According to PBEsol, cubic K₂NaBi (F4̄3m) has an energy of formation of -0.4 eV per atom.

According to PBEsol, tetragonal Ga₂Al₂B₃P₇ (I4̄m2) has an elastic constant C13 of 72.89 GPa, an elastic constant C33 of 215.2 GPa, an elastic constant C44 of 81.00 GPa, a Poisson's ratio (Hill average) of 0.238, a Vickers hardness (empirical estimate) of 10.65 GPa and a longitudinal speed of sound in a polycrystal of 7.963 km/s.

According to PBEsol+DMFT, SrMn2As2 (I4/mmm) (at 0.5 GPa) has a largest lasting moment of a d shell in the paramagnet of 4.492 μB and a largest instantaneous moment of a d shell of 4.550 μB.

At the PBEsol+DMFT level, rhombohedral In₂CoNiSb₂ (R3m) (-1% (101̄0) biaxial strain) shows a largest lasting moment of a d shell in the paramagnet of 0.118 μB, a largest instantaneous moment of a d shell of 1.346 μB and a mass enhancement of the quasiparticles of 1.228.